First-principles data

TiN, neutral O in an interstitial position (Oᵢ), 32-site supercell, μ_N at the N-rich limit; SevenNet-0 (machine-learned potential); E_form 1.1 eV
ZrTiN2 (P4/mmm), neutral Ti vacancy, 32-atom cell, from the pure elements; LDA; E_form 3.4 eV
Ca₃SiO (Imma, no. 74), neutral vacant Ca site (Va_{Ca}) (11-fold site), 30 atoms per supercell, pure elements as reference; PBEsol; E_form 2.2 eV
AlCu (R-3m), neutral Cu vacancy, 32-atom cell, Al-rich; PET-OMAD-S (machine-learned potential); E_form 0.8 eV
SnCSi14 (P-42m), neutral Si vacancy (site 3 of 5), 32-atom cell, from the pure elements; MACE-MPA-0 (machine-learned potential); E_form 2.3 eV
baddeleyite (ZrO₂), neutral vacant O site (Va_{O}) (3-fold site), 24-site supercell, μ_Zr at the Zr-rich limit; revTPSS (remark: doubtful: it includes the strain energy of another functional's geometry); E_form 1.0 eV
pyrite-type RuTe₂, neutral vacant Ru site (Va_{Ru}), 24-site supercell, μ_Te at the Te-rich limit; PBEsol; E_form 1.2 eV
ZrMoS4 (P-6m2), neutral S-on-Mo antisite, 24-atom cell, from the pure elements; PET-OMAD-S (machine-learned potential) (remark: doubtful: it includes the strain energy of another functional's geometry); E_form 4.6 eV
Nb₂CN (R3̄m, no. 166), neutral vacant C site (Va_{C}), 28 atoms per supercell, pure elements as reference; MACE-MPA-0 (machine-learned potential); E_form 0.7 eV
Si7Ge6Sn (Cm), neutral H interstitial, 42-atom cell, from the pure elements; PET-OMat-S (machine-learned potential); E_form 1.1 eV
YbTlSSe (R3m, no. 160), neutral antisite Yb on the Tl sublattice (Yb_{Tl}), 28 atoms per supercell, pure elements as reference; r2SCAN (remark: doubtful: it includes the strain energy of another functional's geometry); E_form -4.1 eV
TiCuAl₄ (I4̄m2, no. 119), neutral N in an interstitial position (Nᵢ), 24 atoms per supercell, pure elements as reference; r2SCAN (remark: doubtful: it includes the strain energy of another functional's geometry); E_form -0.5 eV
ordered TaNSe₀.₂₅S₀.₇₅ (I4mm, no. 107), neutral vacant S site (Va_{S}) (next to 4 N, 2 S, 2 Se and 5 Ta), 24 atoms per supercell, pure elements as reference; PBEsol; E_form 1.4 eV
willemite-II Si₃N₄ (I4̄3d, no. 220), neutral antisite Si on the N sublattice (Si_{N}), 28-site supercell, μ_N at the N-rich limit; PBE; E_form 9.4 eV
graphite (C) (P63/mmc), neutral C vacancy (site 1 of 2), 48-atom cell, from the pure elements; SCC-DFTB+LJ (tight binding) (remark: doubtful: it includes the strain energy of another functional's geometry); E_form 8.3 eV
CSi₃ (Pm, no. 6), neutral O in an interstitial position (Oᵢ), 24-site supercell, μ_C at the C-rich limit; r²SCAN+rVV10 (remark: doubtful: it includes the strain energy of another functional's geometry); E_form -3.4 eV